DFT results

hydroxylated monoclinic HfO₂(1̄11) surface (2.3 terminal OH/nm², 2.3 bridging OH/nm²), Si atom (in Br3Si; bonded to 3 Br, and to 2 O of the surface) of reacted SiBr4 (split into Br3Si (on Hf and O) and Br (on Hf)), adsorption density 0.76 nm⁻² by PBEsol ΔSCF on r2SCAN+rVV10 geometries (remark: not checked against measurements; other products may be lower) -> XPS chemical shift of Si 2p3/2 vs. Si bonded to 4 Br in SiBr₄(g) -1.57 eV
gas-phase reaction Si(CH3)3(NHSi(CH3)3) + Si(NH2)(OSiH3)3 → Si(CH3)3(NH2) + Si(CH3)3(NHSi(OSiH3)3), second reactant: a molecular model of an amino group on oxide; surface modeled: silicon oxynitride by PBE0-D3(BJ)//ωB97X-D3(BJ) (remark: not checked against measurements) -> H(products) − H(reactants) at 298 K -7.1 kJ/mol
amorphous In-Ga-O with In:Ga = 2:1, O atom (bonded to 4 In; 3.82 Å from the defect) at interstitial H (charge +1; as a hydroxyl; nearest metals In at 2.5 Å, In at 2.5 Å, In at 2.6 Å, In at 2.9 Å and Ga at 3.0 Å) by r²SCAN (remark: not checked against measurements; a learned potential made the glass; without the cell's charged background, about 0.2 eV higher per unit of positive charge; with the core hole its sign may differ) -> initial-state ΔBE(O 1s) vs. the O mean in the defect-free film 0.19 eV, O 1s BE shift (initial state only, same atom, defective minus pristine) 0.10 eV
Hf(NMe2)4 adsorbed on Ge(111), with one Cl on each top Ge atom, not dissociated, surface concentration 0.80E14 cm-2 by HSE06-D3//r2SCAN+rVV10 (remark: not checked against measurements; the gap nearly closes, so it's sensitive to the cell and method) -> ΔE_ads (negative means binding) -0.62 eV
Cu in Fm3̄m, randomly distributed Rh_Cu substitutional defects, 12.0 defects per 100 lattice sites, static lattice, directionally averaged by r2SCAN + Kubo-Greenwood on PBEsol geometries -> ρ0 41.5 uOhm cm, concentration-normalised residual resistivity of the defects 3.5 μΩ cm per % of sites
hydroxylated α-Al2O3(0001), with 15.3 bridging OH per nm², band of the antisymmetric Al-O stretch of OH bonded to three Al (mixed with the skeletal bend at Al bonded to six O; one mode per cell) at the reacting site after the step O-SiMe3* + AlMe3 → O-AlMe2* + SiMe4 (earlier: SiMe3(NMe2) binds at O-H and loses NMe2 as HNMe2), 1.4 nm² cell by GGA-PBEsol (remark: the product may have lower forms) -> average bond length for the stretching mode 1.891 angstrom
(2×1)-reconstructed Si(100) surface with each dimer capped by one NH₂ and one H and all NH₂ on the same side of the row, band of the antisymmetric Si-C stretch of CH3 bonded to Si (mixed with the rock of CH3 bonded to Si; 2 modes per cell) at the reacting site after the step N-H* + SiMe3(NMe2) → N-SiMe3* + HNMe2, 1.2 nm² surface cell by r2SCAN+rVV10 (remark: the product may have lower forms) -> contrib. of named motion to band 62 %
single Ti adatom on one-layer MoSe₂ by r2SCAN+rVV10 (remark: this method missed its lab check on metal adatoms; the program warned about an electronic state) -> adatom binding energy relative to the free atom (negative = bound) -1.967 eV
the reaction ZrCl4(g) + 2 SiH4(g) → ZrSi2(s) + 2 H2(g) + 4 HCl(g) by rev-vdW-DF2 (remark: this method missed its lab check, putting depositions too far uphill) -> electronic energy change of the reaction, ΔE 3.06 eV, free energy of reaction, ΔGr, at 200 °C and a partial pressure of 1 bar for each gas 1.40 eV, free energy of reaction, ΔGr, at 300 °C and a partial pressure of 1 bar for each gas 1.07 eV, free energy of reaction, ΔGr, at 400 °C and a partial pressure of 1 bar for each gas 0.74 eV
perovskite BaTiO3 with 2 K for Ba and 2 Ta for Ti in 8 formula units, one quasi-random cell, stress-free, space group Cm, pseudocubic axes a ≤ b ≤ c, single domain at 0 K and fixed strain by LDA (remark: the same calculation in r2SCAN+rVV10 missed its lab check; seems to include a switch that may be irreversible; the cell is polar, so this may be a frozen ferroelectric's response) -> effective dielectric constant along the b axis over a ±1 MV/cm field range 179, electric-field-induced polarisation at 1 MV/cm along the stiffer of +b and −b 5.62 μC/cm², stored energy density U under an electric field of 1 MV/cm in the less polarizable sense along b 2.67 J/cm³, electric-field-induced polarisation under 1 MV/cm in the more polarisable sense of the b axis 25.92 μC/cm², b-axis energy storage density (ESD) at 1 MV/cm in the softer sense 9.24 J/cm³
wurtzite GaN in P6₃mc, pair made of P replacing N and Cd replacing Ga, spin-1/2 center with charge 0, near-Cs symmetry by PBEsol on HSE06 geometries -> spin population summed over all Cd atoms 0.09 electrons, spin population summed over all Ga atoms 0.05 electrons, spin population summed over all N atoms 0.46 electrons, spin population summed over all P atoms 0.40 electrons
ordered Hf₀.₅Zr₀.₅O₂ in Pc, pair made of W replacing Hf and Si replacing Hf, ordered alloy, lowest-energy configuration for each charge state by r²SCAN (remark: not checked against measurements) -> relaxation volume in charge state +1 with the Fermi level at the valence band maximum -2.3 Å^3, V_rel (q = +1, EF = CBM) -0.2 Å^3